- TlSbSeS in Pm: r2SCAN+rVV10 ρ_calc 6.47 g/cc, decomposition energy ΔEd (compound minus competing phases) 18 meV/atom, cohesive energy (E_coh) 3.12 eV per atom
- lutetium(III) selenide (Lu₂Se₃) in P2₁/m: PBEsol mean atomic volume 24.0 A^3/atom
- BaCu2ThSe4 in P-3m1: r2SCAN+rVV10 mean atomic volume 26.0 A^3/atom
- HfMoSi in P-62m: r2SCAN bulk modulus 191 GPa